DFT results

When the (331) surface of Al8BiP7 (space group F-43m) is calculated with r²SCAN (remark: may be polar), the γ_surf is 1.07 J/m2. We ran phonons at Γ and the response to a field (r²SCAN) on chalcopyrite LiGaTe2 and found that its static dielectric constant εs (AMSET input) is 9.1 and its effective polar phonon frequency in energy units is 27 meV. When NbO2F (space group Cc) is calculated with r²SCAN, the lattice thermal conductivity along the most conductive direction at 300 K (BTE, r2SCAN) is 3.90 W/(m·K). We ran HSE on Cu2MgSiSe2S2 (space group Pmn21) and found that its calculated direct gap Eg^dir is 2.44 eV. When the ZrO2 (101) surface (space group P42/nmc) is calculated with r²SCAN+rVV10, the VBM depth below vacuum is 7.27 eV. When the V3Te (211) surface (space group Pm-3n) is calculated with r²SCAN, the workfunction is 3.84 eV. When CdAlON (space group Pmc21) is calculated with r²SCAN, the phonon MFP at 50% of cumulative κL at 300 K from the Boltzmann transport equation with r2SCAN is 128.5 nm and the 4-phonon to total scattering rate ratio for heat-carrying modes (phonon BTE, r2SCAN, 300 K) is 9.0 %. We ran r²SCANh on fayalite (Fe2SiO4) and found that its calculated direct gap Eg^dir is 2.06 eV, its crystallographic density Dx is 4.46 g/cm^3 and its ΔE vs. competing phases is 21 meV/atom. As measured, it has a density of 4.39 g/cm³ (olivine, 298 K). We ran Boltzmann equation in r²SCAN, with Ag's mass set to 6.9 on chalcopyrite AgGaTe2 (temperature: 300, mass of: Ag, mass: 6.9) and found that its Tr(κph)/3 at T = 300 K from the phonon Boltzmann equation at the r2SCAN level, with one atomic species assigned a different mass is 4.08 W/(m·K), its maximum directional κL at 300 K from the r2SCAN phonon Boltzmann transport equation with one element's mass modified is 4.17 W/(m·K), its lowest directional κL at 300 K (r2SCAN, phonon BTE, mass of one element altered) is 3.89 W/(m·K), its ratio of κph along the most conductive direction to that along the least conductive at 300 K with one element assigned a different mass (Boltzmann transport, r²SCAN meta-GGA) is 1.07, its κ_lat (avg., isotopically pure, 300 K, r2SCAN-BTE, mass of one element modified) is 4.14 W/(m·K) and its mean phonon Γ/ω at 300 K (r2SCAN BTE, atomic mass of one species altered) is 2.72 %. We ran r²SCAN on Sc3PtAl3Si2 (space group P-62m) and found that its net spin moment is 0.00 Bohr magnetons per atom. We ran r²SCAN on the Na3LiWO5 (001) surface (space group P-1) and found that its γ_surf is 0.59 J/m2. When SrPtZn (space group Pnma) is calculated with r²SCAN, the heat of formation is -0.77 eV atom⁻¹. We ran HSE on HgGa4Sb4Te (space group Cm) and found that its calculated direct gap Eg^dir is 0.62 eV. When HfMn3 (space group P3m1) is calculated with r²SCAN, the bulk modulus K is 83 GPa. When Bi2GeO5 (space group Cmc21) is calculated with G₀W₀@r²SCAN, with spin-orbit coupling where it matters, averaged at 300 K, over all directions, the average effective mass of holes in one-shot GW is 2.00 m0. When CsRb2Au7 (space group Amm2) is calculated with r²SCAN, the volume is 27.9 Å^3/atom.